Simulation summary

Q: What does CHGNet 0.3.0 (machine-learned potential) give for A15 Cr3Ge (-4.5% (111) biaxial strain)?
A: The volume is 11.8 Å³ per atom.